## LaO2 (space group Immm)
GGA-PBEsol results
remark: without LO-TO splitting
maximum zone-center phonon frequency (no LO-TO splitting): 885 1/cm